{"formula": "zircon (ZrSiO4)", "case": "point defect C_{Si}", "xc": "r2SCAN with HSE06 band edges + a polaron self-interaction correction", "remark": "a charge may not be stable; the host's gap may be too narrow", "transition level above valence band (+1/0) [eV]": 1.33, "transition level below conduction band (+1/0) [eV]": 5.12}
{"formula": "bare, unpassivated (-111) surface of the monoclinic polymorph of HfO2", "case": "Co atom (bonded to 5 C and Co; one of 2 alike) of intact adsorbed dicobalt hexacarbonyl tert-butylacetylene, coverage = 0.76/nm2", "xc": "r2SCAN ΔSCF on r2SCAN+rVV10 geometries", "remark": "its lab check passed, but had no case like this; its calibration, in a metal, may not carry over; at best metastable, as a reacted form is lower; less sure for a transition metal in a compound", "core-level Co 2p3/2 binding energy (from the vacuum level of the adsorbate-free surface, calibrated to one measured line) [eV]": 785.68}